We ran LAK on r2SCAN geometries on a Ga atom (bonded to 5 O; 2.36 Å from the defect) at interstitial H (charge +1; as a hydroxyl; nearest metals Ga at 2.4 Å, Zn at 2.4 Å, Zn at 2.5 Å, Zn at 2.8 Å and Ga at 2.9 Å) in InGaZnO4 in the amorphous state (remark: such values missed their lab check; a learned potential made the glass) and found that its C_Q(⁷¹Ga) is 10.3 MHz.